SnGeSTe in Pm, no. 6, 2D sheet, 2 layers
functional: HISS
theoretical bandgap energy: 0.6 eV

cotunnite-type MnF2(001) slab in Pnma, no. 62, 6.9 Å film
functional: r²SCAN+rVV10
remark: not the ground state
VBM depth below vacuum: 6.0 eV

Mg6Si2N in Fm-3m, no. 225, point defect Sn_Mg, 1 in 48
functional: r²SCAN
DOS near EF (about ±0.4 eV): 0.302 states/eV per atom

HfSnSe2Te2 in P3m1, no. 156, point defect Cl_Te (next to 3 Sn), 1 in 8
functional: rev-vdW-DF2
DOS near EF (about ±0.4 eV): 0.300 states/eV per atom

TiAl3-type Pd3In in I4/mmm, Ir substituting for In, 1 in 8
functional: PBEsol
ΔE_sub: 2.7 eV

Fe4Co3Pd in I41/amd
functional: PBEsol
C44: 124.0 GPa
largest local spin magnetic moment μ_spin: 2.795 Bohr magnetons

PbCdBr2I2 in C2/m, no. 12
functional: HSE06+D3(BJ)
theoretical bandgap energy: 3.4 eV

V2TiMoO8 in Cmm2, no. 35
functional: PBEsol+DMFT
long-time d-shell moment in the paramagnet (maximum over sites): 1.853 Bohr magnetons
highest instantaneous on-site magnetic moment of the d electrons: 2.161 Bohr magnetons

In4Ga3P6As in R3m, no. 160, point defect Sb_P (site 1 of 6), 1 in 18
functional: HSE06
theoretical largest energy gap near the Fermi level: 1.050 eV
theoretical E_gap (HOMO-LUMO): 1.050 eV

Cu3Au-type MnPt3, point defect Bi_Mn, 1 in 8
functional: r²SCAN
spin polarization near EF: 12.69 %
net spin magnetisation per cell: 32.72 Bohr magnetons
largest local spin magnetic moment μ_spin: 4.206 Bohr magnetons

Mo2Re2S7Se in Pm, no. 6, point defect V_S^0 (site 1 of 7), 24-atom cell, from the pure elements
functional: r²SCAN+D3(BJ)-ATM
energy of formation: 1.7 eV

LaCoGeN in P4/nmm, no. 129, point defect O_i^0, 32-atom cell, from the pure elements
functional: vdW-DF2
remark: doubtful: it includes the strain energy of another functional's geometry
energy of formation: -1.8 eV